LAK on r2SCAN geometries predicts that a Zn atom (neighbours O at 1.88, 1.99 and 2.02 Å; nearest metal Ga at 2.84 Å; 1.96 Å from the defect) at an O vacancy (charge +1; the missing O was bonded to 1 Ga and 3 Zn; nearest metals Ga at 1.6 Å, Zn at 2.0 Å, Zn at 2.7 Å, Zn at 2.8 Å and Ga at 3.6 Å) in InGaZnO4 in the amorphous phase (remark: not checked against measurements; a learned potential made the glass; the isotropic part lacks core polarization; this form is never the stable one in HSE06) has an A_iso(⁶⁷Zn) of 30.2 MHz, a principal ⁶⁷Zn HFCC (smallest in magnitude) of 20.2 MHz, a ⁶⁷Zn hyperfine coupling A_yy (intermediate-magnitude principal value) of 24.6 MHz and a ⁶⁷Zn hyperfine principal value (largest in magnitude) of 45.8 MHz.

transition-state theory on optB88-vdW//r2SCAN+rVV10 gives the reaction O-H* + Hf(NMe2)4 → O-Hf(NMe2)3* + HNMe2 (Hf(NMe2)4 = tetrakis(dimethylamido)hafnium) at a full inhibitor layer of bis(dimethylamino)dimethylsilane (bound by SiMe2(NMe2)2 + H* → SiC4H12N* + C2H7N; 2.0 per nm²) on a-TiO2 (4.1 OH/nm²) (A = 1.46 nm², P = 10 Pa) (remark: not checked against measurements; from a constrained structure, not a true saddle; one patch of a glass that a learned potential made; the true top may be higher; with estimated vibrations) an Arrhenius activation energy of the reaction from the adsorbed state at 250 °C of 0.69 eV, a log10 of the first-order rate constant for reaction of the adsorbed species, in s⁻¹, at 250 °C of 2.6, a log10(k_rev/s⁻¹) at 250 °C of 1.1 and a log10 of the reaction probability at 250 °C of -6.4.

ωB97M-V/SMD//B3LYP-D4 gives the second transition state in the aqueous cleavage of the Si-O bond of Si(OH)2-O in the ring Si(OH)2O(SiH2O)2 (a cluster model of strained SiO2) by OH⁻ (3 further explicit waters, etchant at 1 mol/L, associative path; at this point: Si-O breaks) a Wiberg bond index (WBI) for the Si-O bond to the departing group of 0.25, an intrinsic atomic orbital (IAO) charge on the Si center of 1.89 e and an intrinsic atomic orbital (IAO) charge of the departing oxygen of -1.05 e.

r2SCAN+rVV10 gives the reaction pyrrole → C4H4N* + H* (by C-H scission, on the surface's metal atoms) on clean (100) surface of TiN (surface cell area 1.16 nm²) (remark: this method missed its lab check on barriers) an E_a from the adsorbed state of 1.65 eV and an E_TS relative to the separated reactants of 0.85 eV.

HSE06 gives H at an interstitial site in amorphous In-Ga-Zn oxide (In:Ga:Zn = 4:2:3 at. ratio) (168-atom model no. 5) (remark: a learned potential made the glass; the activation energy is too high, to judge by measurements; the highest saddle's energy is only estimated) a percolation barrier for migration, referenced to the deepest site, charge +1 of 1.56 eV.

RPBE//rev-vdW-DF2 gives adsorbed Al(C2H5)3 on the aluminum-terminated (001) surface of θ-phase CuAl2 precovered by 8.2 chlorine atoms per square nanometer (supercell area of 1.46 nm²) (remark: the same calculation in rev-vdW-DF2 missed its lab check on clean surfaces; the surface itself rearranges; it binds differently on the clean surface) a change in adsorption energy relative to the clean surface (positive = weaker binding) of 0.35 eV.

rev-vdW-DF2//r2SCAN+rVV10 predicts that the reaction Al* + F* + Zn(C2H5)2(g) → Al(C2H5)* + ZnF(C2H5)(g) at a top Al atom (originally bonded to 5 F) on amorphous AlF3 (1.39 nm² cell) (remark: not checked against measurements; one site of one small amorphous model) has a reaction energy of the ligand's uptake of 0.60 eV.

r2SCAN+rVV10 gives a slab model of the monoclinic ZrO2 (011) surface (P21/c, free-standing, 8 cation layers) (HCl adsorbed on both faces, 3 per 38 Å² on each) (remark: not checked against measurements) an effective co-ordination number of cation layer 1, counting inwards from each face and averaging the two of 6.6, an effective co-ordination number of cation layer 2, counting inwards from each face and averaging the two of 6.6, an effective co-ordination number of cation layer 3, counting inwards from each face and averaging the two of 6.6 and an effective co-ordination number of cation layer 4, counting inwards from each face and averaging the two of 6.7.

transition-state theory on HSE06-D3(BJ)//r2SCAN+rVV10 gives the reaction O-H* + Hf(OiPr)4 → O-Hf(OiPr)3* + iPrOH (Hf(OiPr)4 = tetraisopropoxohafnium) at a full inhibitor layer of acetic acid (bound by AcOH + OH* → C2H3O2* + H2O; 3.4 per nm²) on amorphous SiO2 with 4.1 OH per nm² (1.45 nm² cell, gas at 10 Pa) (remark: not checked against measurements; from a constrained structure, not a true saddle; one patch of a glass that a learned potential made; the slab has a lower form; the true top may be higher; with estimated vibrations) an Arrhenius activation energy of the reaction from the adsorbed state at 250 °C of 0.81 eV, a log10 of the first-order rate constant for reaction of the adsorbed species, in s⁻¹, at 250 °C of 6.2, a log10(k_rev/s⁻¹) at 250 °C of 9.1 and a log10 of the reaction probability at 250 °C of -3.7.

RPBE predicts that adsorbed Bi cluster of size n = 2 on Co(0001) (most stable configuration found, no reaction with the surface) (remark: the same calculation in r2SCAN+rVV10 missed its lab check) has a cluster binding energy per atom vs. separated adatoms on the surface (positive = bound) of 0.11 eV, an adatom detachment energy (one atom, final state an isolated adatom) of 0.21 eV and an E_b = (E_slab + n E_atom − E_cluster/slab)/n of 3.08 eV.

r2SCAN+rVV10 predicts that the 180° (11-20) wall in R3c-structured LiTaO3 (ferroelectric Y wall, ε_11 = ε_22 = +2% (3 ∥ polar axis)) (remark: not checked against measurements) has a calculated band-gap energy (of a single domain, on the supercell's k-mesh) of 4.33 eV, a calculated band-gap energy (with the walls, on the supercell's k-mesh) of 4.02 eV, a valence band maximum relative to that of a single domain of 0.04 eV and a ΔE_c relative to a single domain of -0.27 eV.

PBEsol (partly with r2SCAN force constants) + T-matrix and Boltzmann transport predicts that a Pb_Si center in diamond cubic Si (space group Fd-3m, no. 227) (uncharged) (remark: the same calculation in r2SCAN missed its lab check) has a concentration of defects at which the phonon thermal conductivity at 300 K falls by 10% of 1.2e+18 per cm³ and a concentration of defects at which the phonon thermal conductivity at 300 K falls by 50% of 5.1e+19 per cm³.

r2SCAN+rVV10//rev-vdW-DF2 predicts that CH2C on Mo(321) (remark: the same calculation in rev-vdW-DF2 missed its lab check) has a formation energy (reference species: CH4(g), H2(g)) of 1.17 eV.

DD-RSH-CAM predicts that a Ru_Al center in ordered Ga0.125Al0.875N (space group Cm, no. 8) (alloy with ordered site occupancy, 4b crystallographic site with 4 adjacent nitrogen atoms, 1.89 Å away on average) has a most positive thermodynamically stable charge state of 3 e and a lowest stable charge state of -2 e.

rev-vdW-DF2 gives AlH(CH3)2Br_ad → Al(CH3)2Br_ad + H_ad on Al-terminated γ-TiAl (110) (remark: this method puts whole depositions too far uphill; a bond is so stretched that an adsorbate may be little more than its pieces) a reaction energy with each species adsorbed separately of -0.48 eV.

r2SCAN + Landauer transport predicts that Al at the Σ5 (001) twist grain boundary in fcc Cu (substituting for Cu, 3.13 solute atoms per nm²) (remark: this method missed its lab check on pure metals' clean boundaries; may not be converged) has an excess specific resistance relative to the clean boundary of 0.040 fΩ m², a Sharvin-corrected specific resistance of 0.198 fΩ m², an average probability of electron reflection of 18.0 % and an areal Landauer conductance of 0.9081 ×10¹⁵ S/m².

ωB97M-V/SMD//B3LYP-D4 with no outer waters and a literature proton hydration energy predicts that H⁺ release from C2H4O2S forming C2H3O2S⁻ in aqueous medium (ligand, in any protonation state: thioglycolate) (remark: this method missed its lab check; the method's mean absolute error on like measurements is 3.0 log units) has a pKa (25 °C) of 5.0 and a standard Gibbs energy of reaction (Δ_rG°) at 25 °C of 28.7 kJ mol⁻¹.

HSE06 predicts that a N_O center in zircon-type HfSiO4 (charge 0, spin 1/2, about Cs symmetry, nucleus: Hf with 7 O at 2.11 to 2.31 Å and 1 N at 2.27 Å, 2.27 Å from the atom with the most spin) has an integrated spin magnetization in the atom's Voronoi volume of -0.010 electrons, a local p-channel spin population (PAW-sphere projection) of -0.001 electrons and a N_d↑ − N_d↓ in the atom's PAW sphere of -0.011 electrons.

r2SCAN+rVV10 on rescaled rev-vdW-DF2 geometries gives subsurface interstitial F under the Si-terminated TaSi2(10-12) surface (1.0 F atoms/nm², most stable site up to 2.15 Å deep) (remark: the same calculation in rev-vdW-DF2 missed its lab check on pure metals; a host atom moved far off its site) a solution energy E_sol of F relative to HF(g) − ½ H2(g) (E_sol < 0 exothermic) of 1.93 eV and an energy relative to the F adatom of 3.24 eV.

HSE06 predicts that a Si vacancy near the interface of HfO2 on Si(001) (8.5 Å into the Si from interface 1, the upper (001) face of Si against HfO2, at a site bonded to 4 Si) (remark: one site in one model; the defect moves or rebonds away from this site; not converged with the cell's size; this method missed its lab check) has a (0/-1) charge transition level above the Si VBM of 0.63 eV, a separation of the Si conduction-band bottom from the 0/-1 charge-state transition level, E_CBM − ε of 0.50 eV, an E(0/-1) − E_V, with E_V of amorphous HfO2 of 2.90 eV, a trap level (0/-1) below E_C of a-HfO2 of 2.66 eV, a (-1/-2) charge transition level above the Si VBM of 1.03 eV and a separation of the Si conduction-band bottom from the -1/-2 charge-state transition level, E_CBM − ε of 0.10 eV.

r²SCAN gives slip along [100] on the (010) plane of TaP (space group I4_1md, no. 109) (d = 1.66 Å between the atomic planes on either side of the cut) (remark: not checked against measurements) an unstable stacking energy, atoms relaxed only perpendicular to the fault plane of 2766 mJ/m², a normalised shear displacement at the peak of the γ-line, out-of-plane relaxation only of 0.5 and an ideal shear strength (atoms relaxed only normal to the slip plane) of 28.99 GPa.

transition-state theory on rev-vdW-DF2//r2SCAN+rVV10 gives the reaction Hf(NEtMe)4 → Hf(NEtMe)3* + NEtMe* (Hf(NEtMe)4 = tetrakis(ethylmethylamido)hafnium) at a full inhibitor layer of butanethiol (bound by BuSH → C4H9S* + ½ H2; 5.7 per nm²), less one molecule per cell, on bare Ru(0001) (1.57 nm² cell, gas at 10 Pa) (remark: not checked against measurements; from a constrained structure, not a true saddle; with estimated vibrations) a log10 of the first-order rate constant for reaction of the adsorbed species, in s⁻¹, at 250 °C of -42.8.

LDA gives t-HfO2 (space group P42/nmc) with 12.5% Ta on the cation sublattice and 3.12% compensating cation vacancies per cation site (unstressed, disorder represented by a single Hf27Ta4O64 quasirandom cell) (remark: not checked against measurements; the tetragonal cell is distorted, and is tetragonal only on average) an average high-frequency dielectric constant ε_∞ of 5.27.

ωB97X-D3(BJ) predicts that the gas-phase reaction Si(CH3)2(N(CH3)2)2 + C6H5OH → Si(CH3)2(OC6H5)(N(CH3)2) + HN(CH3)2 (second reactant: a molecular model of a phenolic hydroxyl; surface modeled: an oxidised carbon mask, or a resist) has a d(Si–O) of the new bond in the first product of 1.68 angstrom, a Mayer bond index for the Si-O bond formed in the first product of 1.08, a Hirshfeld charge q(Si) in the first product of 0.46 e, a r_H–N (new bond in product 2) of 1.01 angstrom and a Mayer bond order (MBO) of the newly formed H–N bond in the second product of 0.98.

harmonic transition-state theory on r2SCAN+rVV10//rev-vdW-DF2 gives the reaction CHCCHC* → CCHC* + CH* on Ir(111) (remark: the same calculation in rev-vdW-DF2 missed its lab check on barriers; a much lower path may exist) a log10 k_f(200 °C) in s⁻¹ of -0.9, a log10 k_f(300 °C) in s⁻¹ of 1.5, a log10 k_f(400 °C) in s⁻¹ of 3.2 and a log10 of the backward rate constant in site⁻¹ s⁻¹ at 300 °C and unit coverages of 0.4.

rev-vdW-DF2 gives solid Al(C4H14BN2)2H (C4H14BN2 has SMILES CN(C)[BH2-]N(C)C) (molecular crystal, space group Pnn2, 2 formula units per primitive cell, an ordered model of a disordered crystal) a mean distance between bonded aluminum and nitrogen atoms of 2.035 angstrom, a shortest intermolecular hydrogen–hydrogen contact distance of 2.17 angstrom, an intermolecular d_min(B···H) of 3.09 angstrom and an intermolecular d_min(C···H) of 3.03 angstrom.

HISS + transition-state theory with r2SCAN prefactors predicts that a substitutional H on an O site in amorphous indium zinc oxide (In/Zn = 1/1) (avg. over sites) (remark: a learned potential made the glass; not checked against measurements; in r2SCAN it would probably ionise first at some sites) has a log10 of the hop rate (s⁻¹) for the lowest-barrier jump of metal-bound H to form a hydroxyl, charge state +1, 100 °C of -5.2, a log10 of the hop rate (s⁻¹) for the lowest-barrier jump of metal-bound H to form a hydroxyl, charge state +1, 250 °C of 0.0 and a log10 of the hop rate (s⁻¹) for the lowest-barrier jump of metal-bound H to form a hydroxyl, charge state +1, 400 °C of 2.9.

r2SCAN+rVV10 gives wurtzite ZnO ((0001) film at +2% biaxial strain) a Bader charge of Zn (average) of 1.29 e and a Bader charge of O (average) of -1.29 e.

RPBE gives a threefold-coordinated Si atom (O_3≡Si•) near the interface of SiO2 on Si(001) (model 3) (3.6 Å into the amorphous SiO2 from interface 2, total charge 0, reaction: Si-H + H′2 → Si-H′ + HH′) (remark: one path at one site in one model; the same calculation in HSE06 missed its lab check) an E_IS − [E(neutral passivated site) + E(H2, gas)] of 0.63 eV, a relative energy of the transition structure (zero: neutral passivated defect alone + gaseous H2) of 2.82 eV and an energy of the final configuration relative to an isolated uncharged passivated centre and one H2 molecule in vacuum of 0.12 eV.

LDA predicts that a parallel bilayer of H-MoTe2 sliding from AbA BcB to AbA CaC stacking (at -2% biaxial strain, sites lettered from the bottom, anions in capitals) (remark: not checked against measurements; the LDA lacks long-range dispersion) has an interlayer binding energy of 13.24 meV Å⁻².

rev-vdW-DF2 predicts that a single substitutional Ta impurity in the surface plane of W(110) has a height h of Ta above the top atoms of the bare surface of 0.11 angstrom, a Ta displacement from the ideal lattice site of 0.11 angstrom, a shortest Ta–W distance of 2.78 angstrom, a Ta Bader charge of 0.54 e and a largest atomic displacement in the host lattice of 0.03 angstrom.

rev-vdW-DF2//r2SCAN+rVV10 predicts that the etch step (*N)2SiF2 + CF4(g) → (*N)SiF3 + *N(CF3) (CF4 breaking the Si-N back bond; once the site has reacted with 1 HF) on a-Si3N4 slab carrying 4.3 F and 4.3 NH per nm² of surface (fourfold-coordinated Si, initially 1.58/1.58 Å from its F neighbors and 1.72/1.74 Å from its N neighbors, 1.72 Å bond dissociates, 1.16 nm² simulation cell) (remark: not checked against measurements; one patch of a glass that a learned potential made; one site of one small amorphous model; the surface is metastable, as it has a lower form) has an energy change on adsorption of the intact reactant (negative if bound) of -0.27 eV.